We ran WC on Al5GaP6 [P31m] (remark: doubtful: it includes the strain energy of another functional's geometry) and found that its formation energy referenced to the P63mc phases of GaP and AlP is 1.349 meV/atom.
When AlGa5P6 [P31m] is calculated with GFN1-xTB (tight binding), the formation energy referenced to the P63mc phases of GaP and AlP is -25.51 meV/atom.